compound, case, functional, remark, result
dangling bond of O3≡Si• type near the Si(001)/SiO2 interface, "3.1 Å into the amorphous SiO2 from interface 1, total charge 0, reaction: Si• + HCl → Si-Cl + H", r2SCAN+rVV10, one path at one site in one model; not checked against measurements, energy of the initial state relative to the neutral dangling bond alone and HCl in the gas -0.52 eV; energy of the transition state relative to the neutral dangling bond alone and HCl in the gas -0.06 eV; energy of the final state relative to the neutral dangling bond alone and HCl in the gas -0.81 eV; reaction energy from separated reactants to separated products -0.68 eV
"germanium dangling bond with two Ge neighbors and one O neighbor, near the interface between Ge(001) and SiO2", "0.6 Å into the Ge from interface 1, total charge 0, reaction: Ge• + HCl → Ge-Cl + H", RPBE, "one path at one site in one model; the released atom ends up bonded, not free; an end point may not be fully relaxed; may include a change elsewhere in the stack; the path dips below its start; not checked against measurements", energy of the initial state relative to the neutral dangling bond alone and HCl in the gas 1.56 eV
threefold-coordinated Ge atom bonded to three Si atoms near the interface of strain-relaxed Si0.75Ge0.25(001) with SiO2, "0.5 Å into the Si0.75Ge0.25 from interface 2, total charge 0, reaction: Ge• + HCl → Ge-Cl + H", RPBE, "one path at one site in one model; the released atom ends up bonded, not free; not checked against measurements", energy of the initial state relative to the neutral dangling bond alone and HCl in the gas 0.56 eV; energy of the transition state relative to the neutral dangling bond alone and HCl in the gas 1.40 eV; energy of the final state relative to the neutral dangling bond alone and HCl in the gas 0.74 eV
a Si dangling bond (backed by two Si and one O) near the interface of HfO2/SiO2 on Si(001) (model 2), "0.5 Å into the Si from interface 1, the upper (001) face of Si against SiO2, total charge 0, reaction: Si• + HCl → Si-Cl + H", LC-ωPBE, one path at one site in one model; not checked against measurements, energy of the initial state relative to the neutral dangling bond alone and HCl in the gas 0.01 eV; energy of the transition state relative to the neutral dangling bond alone and HCl in the gas 0.81 eV; energy of the final state relative to the neutral dangling bond alone and HCl in the gas 0.01 eV; reaction energy from separated reactants to separated products -0.06 eV